{"compound": "4H-SiC", "system": "point defect Br_C, 4H structure, h site of the C sublattice, defect charge +3, 1 × 10^20 defects per cm³, scattering by free carriers omitted, mean over directions", "method": "r2SCAN + T-matrix and Boltzmann transport", "remark": "this method missed its lab check on dopants that give free carriers; the defect's scattering is probably a little low", "lattice contribution to the thermal conductivity at 200 K [W/m·K]": 272, "lattice contribution to the thermal conductivity at 400 K [W/m·K]": 123, "lattice contribution to the thermal conductivity at 600 K [W/m·K]": 85.3}